Calculated properties

1. monoclinic hafnium(IV) oxide (P21/c), nitrogen interstitial defect, overall spin moment 1 μB when the defect charge is -2, 0 μB when it is -3: DD-r2SCAN (remark: one charge is never the lowest (negative U); the same atoms are lower as another defect; the carrier changes its orbital on the way; the host also self-traps holes; from an extrapolated curve; such barriers missed their lab check, and real ones can be far lower) hole capture barrier E_b (classical, CCD, initial charge state q = -3) 0.67 eV